First-principles data

crystal & case & theory & remark & ground-state QTAIM charge of W [e] & net Bader charge of the core-ionized tungsten atom, core-hole charge included [e] \\
\hline
(110) surface of tungsten with a 2×1 superstructure of oxygen in threefold hollows at half-monolayer coverage & surface W atom (bonded to H, O and 10 W; 1.2 Å below the adsorbate-free surface's top heavy atom) beside the adsorbed product of the step SiH3(NiPr2) → SiH3* + NiPr2*, θ = 0.88 nm⁻² & r2SCAN on r2SCAN+rVV10 geometries & the product may have lower forms & 0.41 & -0.15 \\